First-principles data

Task: estimate the r2SCAN+rVV10 result for the band of the rock of CH3 bonded to C (mixed with the N-C stretch of CH2 bonded to C and N; the 3rd highest in wavenumber of 4 such; 2 modes per cell) at the reacting site after the step O-H* + Hf(NEtMe)4 → O-Hf(NEtMe)3* + HNEtMe on a-SiO2 terminated by OH at an areal density of 4.1 nm⁻² (1.5 nm² cell) (remark: such values missed their lab check in r2SCAN+rVV10; one small patch, and a learned potential made the glass; the product may have lower forms).
Answer: lowest harmonic frequency in the band 875 1/cm and highest harmonic normal-mode frequency within the band 895 1/cm

Task: estimate the r2SCAN+rVV10 result for the band of the antisymmetric deformation of CH3 bonded to Si (2 modes per cell) at the reacting site after the step SiH3CH3(g) → SiH2CH3* + H* (at neighbouring atoms of two dimers in one row (bare Ge and bare Ge)) on clean, 2×1-reconstructed (001) face of silicon (2.4 nm² cell) (remark: the product may have lower forms).
Answer: lowest harmonic frequency in the band 1431 1/cm and highest harmonic normal-mode frequency within the band 1437 1/cm